First-principles data

vdW-DF predicts that KCuSe [P-6m2] has an E_f of -0.79 eV atom⁻¹.
HSE06+D3 gives fluorine [Fmmm] (remark: doubtful: two programs disagree under rVV10) a computed E_gap of 6.01 eV.
LC-ωPBE predicts that Ba2LaNbO6 [C2/m] (uniaxial [100] strain of -2%) has a computed E_gap of 10.08 eV.
TM gives Sr4GeS5 [I4] (remark: doubtful: the cell isn't fully relaxed) a directionally averaged hole effective mass (harmonic mean) of 1.657 m0.